We ran PBEsol on Cs2SrZnBr6 (Fm-3m) and found that its theoretical E_g is 2.96 eV.